Simulation summary

Ta3Nb5N6 (Amm2); DFT (PBEsol) (remark: doubtful: the k-mesh, or the interpolation on it, may be too coarse); a-axis lattice constant 6.169 Å; cell parameter along the b axis 6.143 Å; lattice constant c 8.601 Å
YLuSc2O6 (R3, No. 146); r2SCAN meta-GGA; a-axis lattice constant 5.523 Å; lattice constant c 14.41 Å